First-principles data

At the r2SCAN level, Dy3Ni4Sn4 [Immm] shows an energy of formation of -0.58 eV/atom.